{"compound": "adsorbate-free Cu(111)", "system": "band of the bend of CH bonded to two C and Cu (mixed with the C-C stretch of CH bonded to two C and Cu; C-C stretch of CH bonded to two C; the highest in wavenumber of 8 such; 2 modes per cell) at the reacting site after the step RuCp2 → Ru(C5H5)* + C5H5*, 0.9 nm² cell", "method": "rev-vdW-DF2", "remark": "such values missed their lab check in r2SCAN+rVV10; the product may have lower forms", "intensity-weighted mean harmonic frequency [cm-1]": 1380}
{"compound": "zinc-blende InP", "space_group": "F-43m", "system": "Pd on In's site, net spin 3 μB at charge 0 and 2 μB at charge -1", "method": "DD-r²SCAN", "remark": "the spin is unsure; from an extrapolated curve; such barriers missed their lab check, and real ones can be far lower", "classical electron capture barrier at charge 0 from the configuration coordinate diagram [eV]": 0.47}
{"compound": "Mg_Hf near the a-HfO2/a-SiO2 interface", "system": "0.2 Å into the amorphous SiO2 from interface 2, at a site bonded to 7 O", "method": "r2SCAN", "remark": "one site in one model; includes a wider rearrangement of the stack; involves a charge at which the stack's own anions bond to each other; not converged with the cell's size; the same calculation in HSE06 missed its lab check", "ε(0/-2) − E_VBM, a-HfO2 [eV]": 0.56}
{"compound": "solid GaF3", "space_group": "R-3c", "system": "etch reaction GaF3(s) + NH3(g) → GaF2(NH2)(g) + HF(g)", "method": "HSE06-D3(BJ)//r²SCAN+rVV10", "remark": "only r2SCAN+rVV10 has a lab check's verdict", "overall reaction energy, normalized per atom removed [eV]": 2.73}